Computed values

formula & symmetry & theory & result \\
\hline
Cd$_{2}$HgO$_{3}$ & R$\bar{3}$m & SevenNet-0 (machine-learned potential) & volume 15.9 Å³/atom \\
BaZrAs$_{2}$O$_{8}$ & P$\bar{3}$m1 & HSE06 & density 4.253 g/cm³; mean distance to the nearest neighbour 1.808 Å; lattice constant a 5.500 Å; lattice constant c 7.547 Å; mean distance from the As site to its 4 nearest neighbours 1.675 Å \\
Lu$_{2}$Si$_{2}$O$_{7}$ & P2$_{1}$/c & r2SCAN & mean electron effective mass 0.47 m_e \\
HgGaAlTeS2Se & P1 & r2SCAN+D3(BJ) & mean electronic relative permittivity 6.881; long-wavelength refractive index (mean over directions) 2.623 \\